| Formula | Case | Method | Remark | Enthalpy at 298 K relative to the separated reactants [kJ/mol] |
|---|---|---|---|---|
| the reactant complex of the gas-phase reaction HfCpCl3 + Si(NH2)4 → Hf(NHSi(NH2)3)Cl3 + CpH | singlet; second reactant: a molecular model of an amino group; surface modeled: silicon nitride | PBE0-D3(BJ)//ωB97X-D3(BJ) | not checked against measurements | -123.0 |